Calculated properties

According to r2SCAN+rVV10, the reaction O-H* + Ge2H6 → O-GeH3* + GeH4 (first ligand exchange; GeH3 = germyl) on α-cristobalite SiO2(101) with 4.9 single silanols per nm² (1.63 nm² cell) (remark: so low a frequency is only rough) has an imaginary wavenumber of the transition state (lower limit) of 180 cm⁻¹.